Computed values

Crystal, Space group, Case, Theory, Calculated band gap [eV], expt.
CuSn3Sr, "I4mm, no. 107", -, hybrid DFT (HSE06), 0.0, -
SnGe, F-43m, -2.25% biaxial strain in the (110) plane, mBEEF, 0.0, -
AlSrZn3, "I4mm, no. 107", -, r2SCAN+rVV10, 0.0, -
BaPbPdSi2, "I4mm, no. 107", -, OFR2, 0.0, -
ordered Sn0.5Ge0.5O2, "I-4m2, no. 119", at 15 GPa, hybrid DFT (HSE06), 3.9, -
S2SbTe, "P1, no. 1", on the lattice of AsTeS2, HISS, 1.2, -
chalcopyrite ZnSnP2, I-42d, -, PBE0, 2.3, band gap = 1.62 eV
Cd4SSe2Te, P-4m2, at 4 GPa, DFT (r2SCAN), 1.1, -